{"formula": "rutile magnesium fluoride", "case": "at the r2SCAN geometry", "xc": "RPA", "cohesion energy [eV per atom]": 4.76, "expt.": "cohesive energy = 4.91 eV per atom (heats of formation)"}
{"formula": "alpha-potassium bifluoride", "xc": "r2SCAN", "cohesion energy [eV per atom]": 3.65}
{"formula": "LiOH (lithium hydroxide)", "sg": "P4/nmm, No. 129", "xc": "r2SCAN", "cohesion energy [eV per atom]": 3.89, "expt.": "cohesive energy = 1111.1 kJ/mol, or 3.8387 eV per atom (298 K)"}
{"formula": "cotunnite-type barium hydride", "case": "at the r2SCAN geometry", "xc": "diffusion Monte Carlo", "cohesion energy [eV per atom]": 2.84}
{"formula": "Pb3BiV3O12", "sg": "Cc", "xc": "r2SCAN", "cohesion energy [eV per atom]": 5.18}
{"formula": "HfAu2", "sg": "I4/mmm", "case": "on the r2SCAN structure", "xc": "RPA", "cohesion energy [eV per atom]": 4.85}
{"formula": "zircon-type lutetium orthovanadate", "xc": "r2SCAN", "cohesion energy [eV per atom]": 6.64}
{"formula": "Ba₂GdNbO₆ (barium gadolinium niobate)", "sg": "I4/m, No. 87", "xc": "r2SCAN+rVV10", "cohesion energy [eV per atom]": 6.67}
{"formula": "FeCr₂O₄ (iron chromite)", "sg": "Fd-3m, No. 227", "xc": "r2SCAN", "cohesion energy [eV per atom]": 5.43}
{"formula": "FeSi-type osmium monosilicide", "case": "at the r2SCAN geometry", "xc": "RPA", "cohesion energy [eV per atom]": 6.90}
{"formula": "CaNb2O6", "sg": "Pbcn", "xc": "r2SCAN", "cohesion energy [eV per atom]": 6.68}
{"formula": "rock-salt hafnium nitride", "sg": "Fm-3m, No. 225", "xc": "r2SCAN", "cohesion energy [eV per atom]": 7.45, "expt.": "cohesive energy = 7.57 eV per atom (cubic, atomization energy from thermochemical data at 298 K)"}